First-principles data

TiMoC2 (R3m, rhombohedral) | r2SCAN | ρ: 6.79 g cm⁻³ | cohesive energy of the solid: 6.96 eV atom⁻¹ | DOS at EF: 0.045 per eV per atom
Hf2Cu2In (P4/mbm, tetragonal) | r2SCAN | ρ: 11.39 g cm⁻³ | E_compound − E_competing phases: 12 meV per atom | cohesive energy of the solid: 4.85 eV atom⁻¹ | DOS at EF: 0.52 per eV per atom
BiInTeSe2 (R3m) | r2SCAN | ρ: 6.61 g cm⁻³ | E_compound − E_competing phases: 71 meV per atom | cohesive energy of the solid: 2.85 eV atom⁻¹
Ta2B2O7(C2O4) (Cm, monoclinic) | PBE | ρ: 3.16 g cm⁻³ | E_compound − E_competing phases: 66 meV per atom | cohesive energy of the solid: 6.81 eV atom⁻¹
KNaC6Cl (R3m) | r2SCAN+rVV10 | ρ: 2.16 g cm⁻³ | E_compound − E_competing phases: 21 meV per atom | cohesive energy of the solid: 6.01 eV atom⁻¹ | DOS at EF: 0.22 per eV per atom
Be2SiO4 (R-3) | r2SCAN | ρ: 2.97 g cm⁻³ | E_compound − E_competing phases: -15 meV per atom | cohesive energy of the solid: 6.39 eV atom⁻¹ [expt.: density = 3 g/cm³ (phenakite, natural, approximate)]
LiN (Immm, orthorhombic) | r2SCAN | ρ: 1.93 g cm⁻³ | cohesive energy of the solid: 3.52 eV atom⁻¹
BaMgF4 (Cmc21, orthorhombic) | r2SCAN | ρ: 4.54 g cm⁻³ | E_compound − E_competing phases: 4 meV per atom | cohesive energy of the solid: 5.23 eV atom⁻¹ [expt.: density = 4.539 g/cm³ (orthorhombic, 293 K, X-ray density)]
ordered NaBa0.75Sr0.25H3 (Pm, monoclinic) | r2SCAN | ρ: 3.09 g cm⁻³ | E_compound − E_competing phases: 35 meV per atom | cohesive energy of the solid: 2.48 eV atom⁻¹
AgRh(CO3)2 (P-31c, trigonal) | r2SCAN+D4 | ρ: 5.06 g cm⁻³ | E_compound − E_competing phases: -2 meV per atom
YRh2B2C (I4/mmm, tetragonal) | r2SCAN | ρ: 7.42 g cm⁻³ | cohesive energy of the solid: 6.51 eV atom⁻¹ | DOS at EF: 0.335 per eV per atom
CaCoH3 (Pm-3m, cubic) | PBEsol | ρ: 4.07 g cm⁻³
La13Sc11O36 (P-1) | r2SCAN | ρ: 5.83 g cm⁻³ | E_compound − E_competing phases: 27 meV per atom | cohesive energy of the solid: 7.09 eV atom⁻¹
HI (C2/c, monoclinic) | r2SCAN+rVV10 | ρ: 3.82 g cm⁻³ | cohesive energy of the solid: 1.89 eV atom⁻¹ [expt.: HI (phase not stated): density = 3.58 g/cm³ (corrected to 0 K)]
Cs2PdSe2 (Immm, orthorhombic) | PBEsol | ρ: 5.66 g cm⁻³
NaTaTe2 (P63/mmc, hexagonal) | r2SCAN+rVV10 | ρ: 7.68 g cm⁻³ | cohesive energy of the solid: 4.25 eV atom⁻¹
ordered Mg0.125Hg0.625Zn0.25 (Amm2, orthorhombic) | r2SCAN | ρ: 11.02 g cm⁻³ | E_compound − E_competing phases: 106 meV per atom | cohesive energy of the solid: 0.83 eV atom⁻¹ | DOS at EF: 0.32 per eV per atom
NiSiP4 (P2/m, monoclinic) | r2SCAN | ρ: 3.88 g cm⁻³ | cohesive energy of the solid: 4.06 eV atom⁻¹ | DOS at EF: 0.236 per eV per atom
Ga2O3 (Cc) | r2SCAN | ρ: 4.61 g cm⁻³ | E_compound − E_competing phases: 136 meV per atom | cohesive energy of the solid: 4.79 eV atom⁻¹ [expt.: Ga2O3 (C2/m): cohesive energy = 4.94 eV per atom (heats of formation); Ga2O3 (corundum, R-3c): density = 6.44 g/cm³ (calculated from unit cell)]
KOCN (Ima2, orthorhombic) | r2SCAN | ρ: 2.11 g cm⁻³ | cohesive energy of the solid: 5.11 eV atom⁻¹
MgSi2B12 (Pnma, orthorhombic) | r2SCAN+rVV10 | ρ: 2.49 g cm⁻³ | E_compound − E_competing phases: -26 meV per atom | cohesive energy of the solid: 5.94 eV atom⁻¹
BaBeSiO4 (R3) | r2SCAN | ρ: 4.14 g cm⁻³ | cohesive energy of the solid: 6.31 eV atom⁻¹
Cs3Na2TaO5 (P-1, triclinic) | r2SCAN | ρ: 5.54 g cm⁻³ | E_compound − E_competing phases: 39 meV per atom | cohesive energy of the solid: 4.50 eV atom⁻¹
As2PTe3I3 (P31m, trigonal) | optB86b-vdW | ρ: 5.62 g cm⁻³ | E_compound − E_competing phases: 30 meV per atom
LiBa4B3N6 (Im-3m, cubic) | r2SCAN | ρ: 4.61 g cm⁻³ | E_compound − E_competing phases: 20 meV per atom | cohesive energy of the solid: 5.25 eV atom⁻¹ [expt.: density = 4.564 g/cm³ (cubic, X-ray density)]
KInTe2 (I4/mcm, tetragonal) | r2SCAN+rVV10 | ρ: 5.01 g cm⁻³ | E_compound − E_competing phases: -98 meV per atom | cohesive energy of the solid: 3.03 eV atom⁻¹
AuSiP (P63mc, hexagonal) | optB86b-vdW | ρ: 6.98 g cm⁻³ | E_compound − E_competing phases: -77 meV per atom
MgAuIn4 (P4/nbm, tetragonal) | r2SCAN | ρ: 8.17 g cm⁻³ | cohesive energy of the solid: 2.63 eV atom⁻¹ | DOS at EF: 0.32 per eV per atom
NaCoF3 (Cmcm) | r2SCAN+U | ρ: 4.05 g cm⁻³ | E_compound − E_competing phases: 15 meV per atom
HfCu2 (P6/mmm) | r2SCAN | ρ: 11.44 g cm⁻³ | cohesive energy of the solid: 4.86 eV atom⁻¹ | DOS at EF: 0.41 per eV per atom
CaLuNi2Ge4 (Amm2, orthorhombic) | r2SCAN | ρ: 7.38 g cm⁻³ | E_compound − E_competing phases: 12 meV per atom | cohesive energy of the solid: 4.51 eV atom⁻¹ | DOS at EF: 0.32 per eV per atom
Li3Cu2In5O10 (P2/m) | r2SCAN | ρ: 5.87 g cm⁻³ | E_compound − E_competing phases: 39 meV per atom | cohesive energy of the solid: 4.32 eV atom⁻¹